First-principles data

transition-state theory on rev-vdW-DF2//r2SCAN+rVV10 predicts that the reaction O-[C2H6ClSi]* + Ru(EtCp)2 → O-Ru(EtCp)* + [C2H6ClSi]EtCp (Ru(EtCp)2 = bis(ethylcyclopentadienyl)ruthenium) at a full inhibitor layer of dichlorodimethylsilane (bound by SiMe2Cl2 + H* → SiC2H6Cl* + HCl; 2.8 per nm²) on amorphous SiO2 with 4.1 OH per nm² (1.45 nm² cell, gas at 10 Pa) (remark: not checked against measurements; from a constrained structure, not a true saddle; one patch of a glass that a learned potential made; the slab has a lower form; with estimated vibrations) has a log10 of the rate constant of the reaction from the adsorbed state in s⁻¹ (250 °C) of -36.4.